Simulation summary

Calculations on Ge2MgRu2 (space group I4/mmm) with PBEsol+DMFT yield a max. long-lived d moment (PM state) of 0.044 μ_B, a maximum short-time (τ = 0) d-shell moment of 1.419 μ_B and a ratio of the quasiparticle effective mass to the band mass of 1.145.
Calculations on Si substituting for Ge in DyNi2Ge2 (space group I4/mmm) (25% Si) with PBEsol+DMFT yield a max. long-lived d moment (PM state) of 0.072 μ_B and a maximum short-time (τ = 0) d-shell moment of 0.984 μ_B.
Calculations on a neutral N vacancy in Mn2RuC6N6 (space group P-31m) (30-atom cell) with PBEsol+DMFT yield a max. long-lived d moment (PM state) of 4.782 μ_B and a maximum short-time (τ = 0) d-shell moment of 4.806 μ_B.
Calculations on S5Te3V2W2 (space group P3m1) with PBEsol+DMFT yield a max. long-lived d moment (PM state) of 0.618 μ_B and a maximum short-time (τ = 0) d-shell moment of 1.908 μ_B.